crystal & space group & case & functional & remark & result \\
\hline
LaPdGe$_2$Si & I4mm, #107 & ε$_{biax}$ = +2% in the (100) plane & MACE-MPA-0 (machine-learned potential) & - & energy relative to the unstrained cell 6.758 meV/atom; mean in-plane stress, positive in tension 2.608 GPa \\
NbMoPd & P4/nmm, #129 & - & r2SCAN & - & density of states within about 0.2 eV of the Fermi level 0.629 states/eV per atom \\
Bi$_2$O$_2$ClI & P4mm, #99 & - & PBEsol & without LO-TO splitting & top optical phonon 456 cm-1 \\
Pb$_4$S$_3$Se & C2/m, #12 & - & r2SCAN & - & bulk modulus 56 GPa \\
CuGaSn & F-43m & - & r2SCAN & - & density 7.353 g/cm³; mean distance to the nearest neighbour 2.644 Å; lattice constant a 6.106 Å; mean distance from the Cu site to its 8 nearest neighbours 2.644 Å \\
chalcopyrite BeGeP$_2$ & - & - & HSE06 & - & calculated band gap 1.64 eV \\
HfAgZn$_2$ & Fm-3m, #225 & - & LDA & - & lowest optical phonon at the zone centre (negative if imaginary) 132.2 cm⁻¹ \\
HfZrRuN$_3$ & P3m1, #156 & - & r2SCAN & - & density 10.35 g/cm³; mean distance to the nearest neighbour 2.202 Å; lattice constant a 3.263 Å; lattice constant c 7.183 Å; mean distance from the Ru site to its 6 nearest neighbours 2.159 Å \\
Ga$_7$P$_3$As$_2$Sb$_2$ & R3m, #160 & shear strain of +1.2% between the [11-20] and [0001] directions & PET-OMat-S (machine-learned potential) & - & lowest optical phonon at the zone centre (negative if imaginary) 31.21 cm⁻¹ \\
Sn$_2$Ge$_3$S$_2$Te$_3$ & Cm, #8 & uniaxial strain ∥ [100]: -1% & HSE06 & - & calculated smallest direct gap 0.790 eV; energy relative to the unstrained cell 0.223 meV/atom; uniaxial stress, positive in tension -0.281 GPa \\
CoSi & R-3m, #166 & - & PBEsol & - & density of states within about 0.2 eV of the Fermi level 0.736 states/eV per atom; mean Fermi velocity 3.533 10⁵ m/s; Drude plasma energy (mean over directions) 5.397 eV; Drude plasma energy (in the basal plane) 6.107 eV; Drude plasma energy (along c) 3.577 eV; resistivity times mean free path, ρλ (mean over directions) 7.673 10⁻¹⁶ Ω m² \\
GeC & R-3m, #166 & ε$_{biax}$ = -1.5% in the (10-10) plane & WC & - & calculated band gap 0.33 eV \\